Q: What does r2SCAN give for (111) cleavage with Nb replacing Cu atoms at the fracture plane in Cu (Fm3̄m) (4.52 Nb per nm² or 1 per 4 primitive cells of the plane, neutral cell, cut between atomic planes 2.06 Å apart) (remark: this method missed its lab check)?
A: The change in relaxed work of separation per Nb atom (bulk-to-surface segregation energy, negative if embrittling) is -0.15 eV and the relaxed (W_sep − W_sep,pure)/W_sep,pure is -3.4 %.